Calculated properties

Calculations on the (110) surface of Ba2CaRuO6 in Fm-3m (8.8 Å film) with HISS (remark: not the ground state) yield a magnetization M of 0.2 μB per atom. With PBEsol, we obtain for orthorhombic TiWCo$_4$Ru$_2$Al$_4$ in Pmm2 a magnetization M of 0.1 μB per atom.